Rh₂AuIn₄ in R3̄m; r²SCAN; states at Fermi level with spin-orbit coupling 0.41 per eV per atom